Calculated properties

Formula  Case  Functional  Remark  Result
Ir(acac)2* → Ir(acac)* + acac* on Ir(211)  acac: acetylacetonate  harmonic transition-state theory on RPBE//rev-vdW-DF2  the saddle is mainly another motion than the bond's breaking  base-10 logarithm of the forward reaction rate constant in s⁻¹ at 200 °C 7.0; base-10 logarithm of the forward reaction rate constant in s⁻¹ at 300 °C 8.1; base-10 logarithm of the forward reaction rate constant in s⁻¹ at 400 °C 8.8; log10(k_rev/s⁻¹) at 300 °C, per site at unit coverages 0.9
elementary step *IrH(PF3)4 + *H → *Ir(PF3)4 + *H2 on the Si-terminated (011) surface of IrSi (b < a < c setting)  -  harmonic transition-state theory on optB88-vdW//rev-vdW-DF2  the same calculation in rev-vdW-DF2 missed its lab check on barriers  log10 k_fwd (s⁻¹ per site, unit coverages) at 200 °C 3.0; log10 k_fwd (s⁻¹ per site, unit coverages) at 300 °C 4.7; log10 k_fwd (s⁻¹ per site, unit coverages) at 400 °C 6.0; log10(k_rev/s⁻¹) at 300 °C, per site at unit coverages 3.6
elementary step WCl5* + Al* → WCl4* + AlCl* on W(110)  -  harmonic transition-state theory on optB88-vdW//rev-vdW-DF2  the same calculation in rev-vdW-DF2 missed its lab check on barriers; only an estimate, as no saddle converged  log10 k_fwd (s⁻¹ per site, unit coverages) at 200 °C 12.1; log10 k_fwd (s⁻¹ per site, unit coverages) at 300 °C 12.2; log10 k_fwd (s⁻¹ per site, unit coverages) at 400 °C 12.2; log10(k_rev/s⁻¹) at 300 °C, per site at unit coverages 5.0
surface reaction CH3NH_ads → CH3N_ads + H_ads on single-crystal Ru(10-15)  -  harmonic transition-state theory on r²SCAN+rVV10//rev-vdW-DF2  the same calculation in rev-vdW-DF2 missed its lab check on barriers  base-10 logarithm of the forward reaction rate constant in s⁻¹ at 200 °C 5.0; base-10 logarithm of the forward reaction rate constant in s⁻¹ at 300 °C 6.5; base-10 logarithm of the forward reaction rate constant in s⁻¹ at 400 °C 7.5; log10(k_rev/s⁻¹) at 300 °C, per site at unit coverages 2.9
dissociation of adsorbed SiHF3 into SiF3* and H* on Si-terminated t-MoSi2(112) (tetragonal)  -  harmonic transition-state theory on RPBE//rev-vdW-DF2  -  base-10 logarithm of the forward reaction rate constant in s⁻¹ at 200 °C 3.5; base-10 logarithm of the forward reaction rate constant in s⁻¹ at 300 °C 4.9; base-10 logarithm of the forward reaction rate constant in s⁻¹ at 400 °C 5.9; log10(k_rev/s⁻¹) at 300 °C, per site at unit coverages -2.9; log10 of the reactive sticking coefficient at 300 °C -11.3
conversion of the ring species cyclo[CH(SiI2)CHCHCHCH]* to cyclo[CH(SiI)CHCHCHCH]* with release of I* onto Ni/Si-terminated NiSi(111)  -  harmonic transition-state theory on optB88-vdW//rev-vdW-DF2  the same calculation in rev-vdW-DF2 missed its lab check on barriers  base-10 logarithm of the forward reaction rate constant in s⁻¹ at 200 °C 13.0; base-10 logarithm of the forward reaction rate constant in s⁻¹ at 300 °C 13.1; base-10 logarithm of the forward reaction rate constant in s⁻¹ at 400 °C 13.1; log10(k_rev/s⁻¹) at 300 °C, per site at unit coverages 10.4
the reaction Al(CH3)2* + MoOF4* → Al(CH3)2F* + MoOF3* on Mo(110)  -  harmonic transition-state theory on RPBE//rev-vdW-DF2  only an estimate, as no saddle converged  log10 k_fwd (s⁻¹ per site, unit coverages) at 200 °C 9.4; log10 k_fwd (s⁻¹ per site, unit coverages) at 300 °C 10.0; log10 k_fwd (s⁻¹ per site, unit coverages) at 400 °C 10.4
reaction AlH(CH3)2Br* + ScBr2* → AlH(CH3)Br* + Sc(CH3)Br2* on the Al/Sc-terminated Al3Sc(111) surface  -  harmonic transition-state theory on RPBE//rev-vdW-DF2  the saddle is only one stage's, and another may be higher; DFT didn't follow the whole path  log10 k_fwd (s⁻¹ per site, unit coverages) at 200 °C 3.2; log10 k_fwd (s⁻¹ per site, unit coverages) at 300 °C 4.8; log10 k_fwd (s⁻¹ per site, unit coverages) at 400 °C 6.0; log10(k_rev/s⁻¹) at 300 °C, per site at unit coverages 4.5
the reaction Ni(cyclo[CCHCHCHCH])(CH2CHCH2)* → Ni(CH2CHCH2)* + cyclo[CCHCHCHCH]* on Al/Ni-terminated NiAl(110)  -  harmonic transition-state theory on optB88-vdW//rev-vdW-DF2  the same calculation in rev-vdW-DF2 missed its lab check on barriers  base-10 logarithm of the forward reaction rate constant in s⁻¹ at 200 °C 7.2; base-10 logarithm of the forward reaction rate constant in s⁻¹ at 300 °C 8.3; base-10 logarithm of the forward reaction rate constant in s⁻¹ at 400 °C 9.1; log10(k_rev/s⁻¹) at 300 °C, per site at unit coverages 9.5
reaction RhCp(CO)2* → RhCp(CO)* + CO* on Al/Rh-terminated RhAl(110)  -  harmonic transition-state theory on rev-vdW-DF2  this method missed its lab check on barriers  base-10 logarithm of the forward reaction rate constant in s⁻¹ at 200 °C 10.2; base-10 logarithm of the forward reaction rate constant in s⁻¹ at 300 °C 10.7; base-10 logarithm of the forward reaction rate constant in s⁻¹ at 400 °C 11.0; log10(k_rev/s⁻¹) at 300 °C, per site at unit coverages 3.8; log10 of the reactive sticking coefficient at 300 °C 0.0
surface reaction CH3C(CH)CH3_ads → CH3C(C)CH3_ads + H_ads on single-crystal Rh(111)  -  harmonic transition-state theory on rev-vdW-DF2  this method missed its lab check on barriers  base-10 logarithm of the forward reaction rate constant in s⁻¹ at 200 °C 12.6; base-10 logarithm of the forward reaction rate constant in s⁻¹ at 300 °C 12.7; base-10 logarithm of the forward reaction rate constant in s⁻¹ at 400 °C 12.8; log10(k_rev/s⁻¹) at 300 °C, per site at unit coverages 7.6
the reaction CH* → C* + H* on Si-terminated ZrSi2(021) (axes c < a < b)  -  harmonic transition-state theory on rev-vdW-DF2  this method missed its lab check on barriers  base-10 logarithm of the forward reaction rate constant in s⁻¹ at 200 °C -3.0; base-10 logarithm of the forward reaction rate constant in s⁻¹ at 300 °C -0.1; base-10 logarithm of the forward reaction rate constant in s⁻¹ at 400 °C 1.9; log10(k_rev/s⁻¹) at 300 °C, per site at unit coverages 0.0
reaction Al(N(CH3)2)3* + TiCpCl3* → Al(N(CH3)2)3Cl* + TiCpCl2* on Al-terminated γ-TiAl(110)  -  harmonic transition-state theory on r²SCAN+rVV10//rev-vdW-DF2  the same calculation in rev-vdW-DF2 missed its lab check on barriers; the energy of spin polarization is rev-vdW-DF2's; close to its periodic image, so may depend on the cell's size; may be too high, as its change with spin is borrowed; the slab's lower magnetic state isn't used  log10 k_fwd (s⁻¹ per site, unit coverages) at 200 °C 5.2; log10 k_fwd (s⁻¹ per site, unit coverages) at 300 °C 6.2; log10 k_fwd (s⁻¹ per site, unit coverages) at 400 °C 6.9; log10(k_rev/s⁻¹) at 300 °C, per site at unit coverages -0.5
SiHF(a) → SiH(a) + F(a) on the Si-terminated (110) face of Mo5Si3  -  harmonic transition-state theory on rev-vdW-DF2  this method missed its lab check on barriers  base-10 logarithm of the forward reaction rate constant in s⁻¹ at 200 °C 3.8; base-10 logarithm of the forward reaction rate constant in s⁻¹ at 300 °C 5.3; base-10 logarithm of the forward reaction rate constant in s⁻¹ at 400 °C 6.3; log10(k_rev/s⁻¹) at 300 °C, per site at unit coverages 8.0
CCN(a) → C2(a) + N(a) on the Si-terminated (110) face of Mo3Si  -  harmonic transition-state theory on r²SCAN+rVV10//rev-vdW-DF2  the same calculation in rev-vdW-DF2 missed its lab check on barriers  base-10 logarithm of the forward reaction rate constant in s⁻¹ at 200 °C 1.5; base-10 logarithm of the forward reaction rate constant in s⁻¹ at 300 °C 3.4; base-10 logarithm of the forward reaction rate constant in s⁻¹ at 400 °C 4.8; log10(k_rev/s⁻¹) at 300 °C, per site at unit coverages 3.0
HCO* -> CO* + H* on δ-Ni2Si(100) with Ni termination, in the b < a < c setting  -  harmonic transition-state theory on optB88-vdW//rev-vdW-DF2  the same calculation in rev-vdW-DF2 missed its lab check on barriers  base-10 logarithm of the forward reaction rate constant in s⁻¹ at 200 °C 5.9; base-10 logarithm of the forward reaction rate constant in s⁻¹ at 300 °C 7.3; base-10 logarithm of the forward reaction rate constant in s⁻¹ at 400 °C 8.3; log10(k_rev/s⁻¹) at 300 °C, per site at unit coverages -1.3